{"formula": "Mg3CrV4P16O48", "sg": "P2", "xc": "r²SCAN+U", "remark": "the magnetic order is undecided", "net spin moment [μ_B/atom]": 0.11}
{"formula": "AlSi10C12P", "sg": "P3", "xc": "r2SCAN meta-GGA", "net spin moment [μ_B/atom]": 0.00}
{"formula": "TiTaC", "sg": "P21/m", "xc": "r2SCAN meta-GGA", "net spin moment [μ_B/atom]": 0.00}
{"formula": "Ta11W5Pb", "sg": "P4/nmm", "xc": "r²SCAN+rVV10", "net spin moment [μ_B/atom]": 0.00}
{"formula": "Ba3SrRu2O9", "sg": "P6_3/mmc", "xc": "r2SCAN meta-GGA", "net spin moment [μ_B/atom]": 0.00}
{"formula": "Li2ZnSiTe4", "sg": "I-4", "xc": "HSE06 hybrid DFT", "net spin moment [μ_B/atom]": 0.00}
{"formula": "BaCu2TiS4", "sg": "P222_1", "xc": "r²SCAN+rVV10", "net spin moment [μ_B/atom]": 0.00}
{"formula": "BaHfSi3S9", "sg": "P-6c2", "xc": "r2SCAN meta-GGA", "net spin moment [μ_B/atom]": 0.00}